monoclinic Zn2Sn2Sb3As (space group C2), gap: HSE06, wavelength: 365, period: 100, width: 30, height: 250 by Meep, on r²SCAN with the gap of HSE06 -> WGP transmittance at 365 nm 44 %
tetragonal Cu2HgO4 (space group I41/a), gap: G0W0, wavelength: 365, period: 100, width: 30, height: 150 by Meep, on r²SCAN with the gap of G₀W₀@r²SCAN -> WGP transmittance at 365 nm 64 %